orthorhombic LiCaSb [Pnma] / r²SCAN / rms displacement along one axis at 298 K (Li): 0.132 Å / rms displacement along one axis at 298 K (Ca): 0.108 Å / rms displacement along one axis at 298 K (Sb): 0.095 Å
hexagonal BaCaAs₂ [P6̄2m], p-type transport / r2SCAN+SOC (remark: The undoped crystal's own electrons and holes change the coefficient by 10 μV/K or more up to 10¹⁹ per cm³ at 300 K, up to 10²⁰ at 600 K and up to 10²⁰ at 900 K, and the second set's often at heavier doping and lower temperature too. Those values, of which some even have their sign reversed, hang on the gap, and on giving electrons and holes the same relaxation time. r2SCAN usually makes a gap too narrow. HSE06 gives these bands a gap of 0.46 eV) / highest power factor over relaxation time (300 K): 4.4 ×10¹⁰ W/(m K² s) / highest power factor over relaxation time (600 K): 13 ×10¹⁰ W/(m K² s) / highest power factor over relaxation time (900 K): 16 ×10¹⁰ W/(m K² s)
trigonal Y₃Ga₅SnO₁₄ [P321] / r²SCAN (remark: has imaginary modes; without LO-TO splitting) / top optical phonon: 755 cm⁻¹
rhombohedral Hf₂Ru₃Sb₂ [R3m], at 600 kelvin / r²SCAN / frequency below which heat is carried (50%): 72 cm-1 / frequency below which heat is carried (90%): 161 cm-1